Calculated properties

Crystal, Space group, System, Method, Remark, Specific surface energy [J/m²]
monoclinic Ti8Ir2Ga intermetallic, C2/m, "(110) facet, 4.1 Å thick film", HSE06, doubtful: it includes the strain energy of another functional's geometry, 2.14
tetragonal Zn2Cd3S3Te2, I-4m2, "(100) facet, 6.3 Å thick film", PBEsol, -, 0.37
monoclinic PtPd6Au2 intermetallic, C2/m, "(001) facet, 15.8 Å thick film", EAM (force field), -, 1.46
orthorhombic AgInBi intermetallic, Immm, "(001) facet, 11.7 Å thick film", PBEsol, -, 0.77
tetragonal Y4AsTe3, I4/mmm, "(100) facet, 9.0 Å thick film", PBEsol, -, 0.49
monoclinic Au2CuSn3 intermetallic, C2/m, "(100) facet, 6.5 Å thick film", PET-OMAD-S (machine-learned potential), -, 0.90
orthorhombic MgPd6Ag5 intermetallic, Cmmm, "(010) facet, 18.0 Å thick film", HSE06, doubtful: it includes the strain energy of another functional's geometry, 1.09
BaAg2SiS2Te2, C2, "(100) surface, 7.1 Å film", HSE12s, doubtful: it includes the strain energy of another functional's geometry, 0.18
monoclinic LaPtGe3 (lanthanum platinum germanide), P2/m, "(100) facet, 4.2 Å thick film", rev-vdW-DF2, doubtful: it includes the strain energy of another functional's geometry, 1.09
rhombohedral Ni2CuAl4 intermetallic, R-3m, "(10-11) facet, 10.4 Å thick film", HISS, doubtful: it includes the strain energy of another functional's geometry, 1.99
monoclinic Y2NiF8 (yttrium nickel fluoride), C2/m, "(110) facet, 16.5 Å thick film", SOGGA, doubtful: it includes the strain energy of another functional's geometry, 1.02
monoclinic Ba3NF3, P2_1/m, "(010) facet, 4.0 Å thick film", r2SCAN, -, 0.44
monoclinic ordered Cd0.8Zn0.2Te, Cm, "(010) facet, 4.5 Å thick film", rev-vdW-DF2, doubtful: it includes the strain energy of another functional's geometry, 0.29
trigonal BaLaNi2As2 (barium lanthanum nickel arsenide), P-3m1, "(11-20) facet, 8.2 Å thick film", r2SCAN, -, 1.08
cubic Fe2Rh6B (iron rhodium boride), Fm-3m, "(111) facet, 8.9 Å thick film", r2SCAN, -, 2.16
tetragonal CaZnPtGe2 (calcium zinc platinum germanide), I-4m2, "(100) facet, 8.3 Å thick film", r²SCAN+SOC, -, 0.95
cubic ZnInSn intermetallic, F-43m, "(110) facet, 18.6 Å thick film", PBEsol, -, 0.53
monoclinic Ca3RhSn3 intermetallic, C2/m, "(110) facet, 8.4 Å thick film", PET-OMat-S (machine-learned potential), -, 0.74
tetragonal Nb3Al2 intermetallic, P4/mbm, "(100) facet, 17.4 Å thick film", HSE06, doubtful: it includes the strain energy of another functional's geometry, 2.76
AgCu3, Imma, "(110) surface, 7.9 Å film", optPBE-vdW, doubtful: it includes the strain energy of another functional's geometry, 1.34
YbPdBi, F-43m, "(110) surface, 4.7 Å film", MACE-MPA-0 (machine-learned potential), -, 0.80
tetragonal Ta2AuAl intermetallic, I4/mmm, "(100) facet, 5.8 Å thick film", vdW-DF3-opt1, doubtful: it includes the strain energy of another functional's geometry, 2.47
tetragonal TiBi2 intermetallic, I4/mcm, "(101) facet, 8.9 Å thick film", PBEsol, -, 0.83
PdNi3GeSi, P3m1, "(11-20) surface, 7.9 Å film", AM05, doubtful: it includes the strain energy of another functional's geometry, 1.81